DFT results

The reaction C3H9Si* + H2O → C3H10OSi + H* at a full inhibitor layer of (dimethylamino)trimethylsilane (bound by SiMe3(NMe2) + H* → SiC3H9* + C2H7N; 0.7 per nm²) on methylated amorphous SiO2 with 2.8 × 10¹⁴ Si-CH3/cm² and 1.4 × 10¹⁴ OH/cm² (SiOCH model) (1.45 nm² of surface per supercell) was studied in r2SCAN+rVV10 (remark: this method missed its lab check on layers' densities and losses; one patch of a glass that a learned potential made; the slab may have a lower form), where its activation barrier (from the adsorbed state) equals 1.44 eV, its transition-state energy (relative to the separated reactants) equals 1.09 eV, its reaction energy (from the separated reactants to the adsorbed products) equals -0.43 eV, its reaction energy (from the separated reactants to the separated products) equals 0.47 eV and its desorption energy of the gaseous product equals 0.90 eV.

A Si-for-Zn substitution (Si_Zn) in rhombohedral ZnInGaO4 (indium gallium zinc oxide) (R3m) (modeled as ordered, charge state q = +2) was studied in hybrid DFT (HSE06) (remark: its small supercell probably lowers the symmetry), where its distance from Si to O (the 3 nearest O) equals 1.66 Å, its stretching force constant between Si and O (the 3 nearest O) equals 18.3 eV/Å², its distance from Si to O (the 4th nearest O) equals 1.68 Å, its stretching force constant between Si and O (the 4th nearest O) equals 15.7 eV/Å², its distance from Si to O (the 5th nearest O) equals 2.66 Å and its stretching force constant between Si and O (the 5th nearest O) equals -2.3 eV/Å².